DFT results

Compound; Symmetry; Case; Method; Remark; Surface formation energy [J m-2]
CTa2; R-3m; (0001) facet; r²SCAN; -; 2.52
CoMnO6SbSc; R3; (10-17) facet; r²SCAN; may be polar; 1.25